First-principles data

Task: estimate the r²SCAN-D4//ωB97X-D3(BJ) result for the product adduct in the gas-phase ligand-exchange reaction of In(CH₃)₃ with BBr₃ to give In(CH₃)₂Br and BBr₂CH₃ (singlet spin state) (remark: not checked against measurements).
Answer: enthalpy at 298 K relative to the separated reactants -178.4 kJ/mol

Q: What does PBE0-D3(BJ)//ωB97X-D3(BJ) give for the reactant complex of the gas-phase ligand exchange Ti(N(CH3)2)2Cl2 + SiH3N(CH3)2 → Ti(N(CH3)2)3Cl + SiH3Cl (singlet spin state) (remark: not checked against measurements)?
A: The enthalpy at 298 K relative to the separated reactants is -28.1 kJ/mol.

Task: estimate the PW6B95-D3(BJ)//ωB97X-D3(BJ) result for an intermediate of the gas-phase ligand exchange Ti(CH3)2Cp2 + AlCl3 → Ti(CH3)2CpCl + AlCpCl2 (singlet, with both the reactant and the product bonds) (remark: not checked against measurements).
Answer: enthalpy at 298 K relative to the separated reactants -9.6 kJ/mol

Task: estimate the PW6B95-D3(BJ)//ωB97X-D3(BJ) result for an intermediate in the gas-phase ligand-exchange reaction SnCl₂ + BBr₃ → SnBrCl + BBr₂Cl (singlet, with both the reactant and the product bonds) (remark: not checked against measurements).
Answer: enthalpy at 298 K relative to the separated reactants -41.9 kJ/mol

Q: What does PBE0-D3(BJ)//ωB97X-D3(BJ) give for the pre-reaction complex of the gas-phase protolysis WOCl₄ + PH₃ → WO(PH₂)Cl₃ + HCl (singlet spin state) (remark: not checked against measurements)?
A: The enthalpy at 298 K relative to the separated reactants is -46.8 kJ/mol.

Task: estimate the PW6B95-D3(BJ)//ωB97X-D3(BJ) result for the complex formed by MoI₄ and SiH₃N(CH₃)₂ in the gas phase before they exchange ligands to produce Mo(N(CH₃)₂)I3 and SiH₃I (S = 1) (remark: not checked against measurements).
Answer: enthalpy at 298 K relative to the separated reactants -56.6 kJ/mol

Q: What does PBE0-D3(BJ)//ωB97X-D3(BJ) give for the product complex of the gas-phase silylation Mo(CH2CHCH2)Cp(CO)2 + SiH2Cl2 → Mo(SiHCl2)Cp(CO)2 + CH3CHCH2 (singlet spin state) (remark: not checked against measurements)?
A: The enthalpy at 298 K relative to the separated reactants is -75.4 kJ/mol.

Task: estimate the PW6B95-D3(BJ)//ωB97X-D3(BJ) (ωB97X-V for some structures) result for the product complex of the gas-phase ligand exchange MoO(CH3)3Cl + Al(CH3)3 → MoO(CH3)4 + Al(CH3)2Cl (singlet) (remark: not checked against measurements).
Answer: enthalpy at 298 K relative to the separated reactants -118.4 kJ/mol

Q: What does ωB97M-V//ωB97X-D3(BJ) give for the encounter complex for gas-phase conversion of TaHCl₄ and AlH₃ into TaH₂Cl₃ and AlH₂Cl by ligand exchange (singlet spin state) (remark: not checked against measurements)?
A: The enthalpy at 298 K relative to the separated reactants is -113.9 kJ/mol.

Task: estimate the PW6B95-D3(BJ)//ωB97X-D3(BJ) result for an intermediate of the gas-phase reaction Ru(EtCp)(dmpd) + Si(NH2)4 → Ru(dmpd)(NH2) + Si(NH2)3(cyclo[C(CH2CH3)CHCHCHCH]) (singlet, with both the old and the new bonds; second reactant: a molecular model of an amino group; surface modeled: silicon nitride; dmpd: 2,4-dimethylpentadienyl) (remark: not checked against measurements).
Answer: enthalpy at 298 K relative to the separated reactants 168.4 kJ/mol

Q: What does PBE0-D3(BJ)//ωB97X-D3(BJ) give for the reactant complex of the gas-phase protolysis Hf(OH)2I2 + H2O → Hf(OH)3I + HI (singlet) (remark: not checked against measurements)?
A: The enthalpy at 298 K relative to the separated reactants is -63.3 kJ/mol.

Q: What does PW6B95-D3(BJ)//ωB97X-D3(BJ) give for the reactant complex of the gas-phase ligand exchange NbF5 + SiCl(CH3)3 → NbClF4 + SiF(CH3)3 (singlet) (remark: not checked against measurements)?
A: The enthalpy at 298 K relative to the separated reactants is -42.2 kJ/mol.